Calculated properties

compound  space group  measured  method  result
Sc3Ru2Ni  P4/mmm  -  GGA-PBEsol  single-crystal elastic constant C33 247.3 GPa; single-crystal elastic constant C44 51.57 GPa; ν_VRH 0.304; longitudinal wave speed c_L in a polycrystal 5.710 km s⁻¹; aggregate shear-wave velocity V_S 3.032 km s⁻¹; Debye temperature derived from elastic moduli 403.2 K
Zr6CuAs2  P-62m, #189  -  GGA-PBEsol  single-crystal elastic constant C33 196.2 GPa; single-crystal elastic constant C44 81.18 GPa; ν_VRH 0.278; longitudinal wave speed c_L in a polycrystal 5.512 km s⁻¹; aggregate shear-wave velocity V_S 3.057 km s⁻¹; Debye temperature derived from elastic moduli 379.2 K
Sr2CN2F2  P-3m1, #164  -  GGA-PBEsol  single-crystal elastic constant C33 123.4 GPa; single-crystal elastic constant C44 7.99 GPa; ν_VRH 0.382; longitudinal wave speed c_L in a polycrystal 4.958 km s⁻¹; aggregate shear-wave velocity V_S 2.170 km s⁻¹; Debye temperature derived from elastic moduli 286.5 K
NaCuC2  P4/mmm, #123  -  GGA-PBEsol  single-crystal elastic constant C33 466.3 GPa; single-crystal elastic constant C44 3.13 GPa; ν_VRH 0.287
Nb5B2P  I4/mcm  -  GGA-PBEsol  single-crystal elastic constant C33 431.6 GPa; single-crystal elastic constant C44 180.8 GPa; ν_VRH 0.221
Ca6NiSb2  P-62m, #189  -  GGA-PBEsol  single-crystal elastic constant C33 63.61 GPa; single-crystal elastic constant C44 23.27 GPa; ν_VRH 0.259; longitudinal wave speed c_L in a polycrystal 4.410 km s⁻¹; aggregate shear-wave velocity V_S 2.516 km s⁻¹; Debye temperature derived from elastic moduli 272.2 K
Ti3Cu2  I4/mmm, #139  Cu0.4Ti0.6 (alloy, amorphous): Debye temperature 306 K (calorimetric, melt-spun ribbon, from low-temperature T^3 term, pulse calorimetry)  GGA-PBEsol  single-crystal elastic constant C33 175.3 GPa; single-crystal elastic constant C44 88.33 GPa; ν_VRH 0.316; longitudinal wave speed c_L in a polycrystal 5.841 km s⁻¹; aggregate shear-wave velocity V_S 3.029 km s⁻¹; Debye temperature derived from elastic moduli 415.1 K
Ca2Pd3Bi  R-3m, #166  -  HSE  single-crystal elastic constant C33 142.4 GPa; single-crystal elastic constant C44 19.41 GPa; ν_VRH 0.342